Calculated properties

compound, symmetry, case, theory, remark, result, measured
CdLaLiP2, Pmmm, -, DFT-PBEsol, -, first-shell Cd bond distance (max.) 2.852 Å, -
Al3GaO6, Cm, -4.5% biaxial strain in the (010) plane, DFT-r2SCAN, without LO-TO splitting, highest optical phonon frequency at Γ 907 cm^-1, -
Mo2S7SeW2, Cm, -, GFN1-xTB (tight binding), without LO-TO splitting, highest optical phonon frequency at Γ 433 cm^-1, -
CdS, P63/mmc, -, SevenNet-l3i5+D3(BJ) (machine-learned potential), -, formation energy -0.60 eV/atom, "CdS (greenockite, P63mc): formation enthalpy -161.9 kJ/mol, or -0.839 eV/atom (298.15 K)"